Calculated properties

* BaCa3Se4 [P4/mmm], (110) surface, 6.1 Å film: rev-vdW-DF2 ionization energy 4.5 eV
* trigonal TlMnAsI₆ [P312, trigonal], (112̄0) slab, d_slab = 7.3 Å: GAM ionization energy 5.8 eV
* tetragonal radium zirconium oxide (Ra₂ZrO₄) [I4/mmm, tetragonal], (001) slab, d_slab = 13.8 Å: r2SCAN+rVV10 ionization energy 3.6 eV
* orthorhombic sodium aurate [Cmcm, orthorhombic], (100) slab, d_slab = 5.4 Å: PBEsol ionization energy 4.4 eV
* rhombohedral CuGeAsS [R3m, rhombohedral], (112̄0) slab, d_slab = 9.6 Å: LDA ionization energy 5.0 eV
* monoclinic barium indate [C2/m, monoclinic], (001) slab, d_slab = 17.8 Å: r2SCAN+D3(BJ)-ATM ionization energy 4.9 eV
* monoclinic diindium pentatelluride [C2/m, monoclinic], nanosheet, 4-layer-thick film: mTASK ionization energy 5.0 eV
* beta-RbCuC₂, (110) slab, d_slab = 6.3 Å: optB88-vdW ionization energy 4.6 eV
* CdF2 [P42/mnm], (110) surface, 18.1 Å film: r2SCAN+SOC ionization energy 8.3 eV; vs lab value: CdF2 (Fm-3m): ionisation energy = 11.7 eV (photoemission threshold, Ar-sputtered and annealed surface, UPS)
* monoclinic magnesium yttrium hafnium oxide (MgY₂HfO₆) [P2₁/c, monoclinic], (010) slab, d_slab = 11.3 Å: PBEsol ionization energy 5.9 eV
* monoclinic lead zinc sulfide (Pb₃Zn₂S₅) [C2/m, monoclinic], (010) slab, d_slab = 6.1 Å: r2SCAN ionization energy 5.1 eV
* orthorhombic gallium vanadate [Cmcm, orthorhombic], (110) slab, d_slab = 4.6 Å: PBEsol ionization energy 8.4 eV
* Zr3Se4Te2, neutral Se vacancy (site 1 of 2) in a sheet, 27-atom cell: HISS ionization energy 4.9 eV
* palladium vanadium sulfide (Pd₃V₂S₈), nanosheet: optB86b-vdW ionization energy 7.0 eV
* monoclinic copper iridium sulfide (CuIrS₂) [C2/m, monoclinic], (100) slab, d_slab = 11.7 Å: LDA ionization energy 4.3 eV
* ordered Mg₀.₂Cd₀.₈O, (001)-oriented slab, t ≈ 9 Å, outermost Cd atoms replaced with Zn: HSE12s ionization energy 6.6 eV